{"formula": "MnIrCoGe", "sg": "F-43m", "xc": "HSE", "E_form [eV per atom]": -0.5}
{"formula": "RbAuO", "sg": "I4/mmm, no. 139", "xc": "LDA", "remark": "doubtful: it includes the strain energy of another functional's geometry", "E_form [eV per atom]": -0.9}
{"formula": "Cs2In2As2O", "sg": "C2/m, no. 12", "xc": "SCAN", "remark": "doubtful: it includes the strain energy of another functional's geometry", "E_form [eV per atom]": -0.9}
{"formula": "Fe4Pt3Cu2", "sg": "C2/m", "xc": "GGA-PBEsol", "E_form [eV per atom]": -0.1}
{"formula": "Zr2TaS6", "sg": "C2/m", "case": "sheet, 1 layer", "xc": "r2SCAN+D3(BJ)", "E_form [eV per atom]": -1.6}
{"formula": "Hf3PdNiCuAl3", "sg": "P-6", "xc": "HSE", "E_form [eV per atom]": -0.6}
{"formula": "Mo2Si3C5", "sg": "Imm2, no. 44", "xc": "r2SCAN+SOC", "remark": "doubtful: it includes the strain energy of another functional's geometry", "E_form [eV per atom]": 0.3}
{"formula": "HfZr2W3N6", "sg": "P3, no. 143", "xc": "HSE", "remark": "doubtful: it includes the strain energy of another functional's geometry", "E_form [eV per atom]": -1.1}
{"formula": "Y2PdGe", "sg": "P21/m, no. 11", "xc": "BLYP", "remark": "doubtful: it includes the strain energy of another functional's geometry", "E_form [eV per atom]": -0.9}
{"formula": "Ti2TaNb3", "sg": "P-1, no. 2", "xc": "PET-OMat-S (machine-learned potential)", "E_form [eV per atom]": 0.0}
{"formula": "Ti4Rh4As3P", "sg": "P-43m", "xc": "vdW-DF3-opt2", "E_form [eV per atom]": -0.9}
{"formula": "Sc2STe2", "sg": "Cm", "xc": "r2SCAN+D3(BJ)", "E_form [eV per atom]": -1.5}
{"formula": "Hf2WAlGa2", "sg": "C2/m, no. 12", "xc": "GGA-PBEsol", "E_form [eV per atom]": -0.4}
{"formula": "Mg2Zn2Sn3HgTe8", "sg": "C2", "xc": "GGA-PBEsol", "E_form [eV per atom]": -0.2}
{"formula": "PdAu2Al6", "sg": "Immm, no. 71", "xc": "PET-MAD-S 1.6 (machine-learned potential)", "E_form [eV per atom]": -0.5}
{"formula": "Zr4S5SeTe2", "sg": "Pm, no. 6", "case": "nanosheet, number of layers: 1", "xc": "r2SCAN+D3(BJ)", "E_form [eV per atom]": -1.5}
{"formula": "MgZr2In", "sg": "I4/mmm, no. 139", "xc": "r²SCAN", "E_form [eV per atom]": -0.2}
{"formula": "MgBrAt", "sg": "C2/m, no. 12", "case": "nanosheet, number of layers: 1", "xc": "GGA-PBEsol", "remark": "doubtful: it includes the strain energy of another functional's geometry", "E_form [eV per atom]": -1.3}
{"formula": "Ti4Ga2Sn5Ge", "sg": "Cm, no. 8", "xc": "GGA-PBEsol", "E_form [eV per atom]": -0.3}
{"formula": "Mg4ScZn5", "sg": "P4/mmm, no. 123", "xc": "LDA", "remark": "doubtful: it includes the strain energy of another functional's geometry", "E_form [eV per atom]": -0.1}
{"formula": "Fr2Se3", "sg": "Cmc21, no. 36", "xc": "r²SCAN", "E_form [eV per atom]": -0.9}
{"formula": "Co2Cu2Al", "sg": "I4/mmm, no. 139", "xc": "SevenNet-l3i5 (machine-learned potential)", "remark": "doubtful: it relaxed to a cell whose proportions differ from the given one's by over 8%", "E_form [eV per atom]": -0.1}
{"formula": "Ni4AgAl5", "sg": "P4/mmm, no. 123", "xc": "r2SCAN+rVV10", "E_form [eV per atom]": -0.5}
{"formula": "CdSnAsSb", "sg": "I212121, no. 24", "xc": "vdW-DF-cx", "remark": "doubtful: it includes the strain energy of another functional's geometry", "E_form [eV per atom]": 0.0}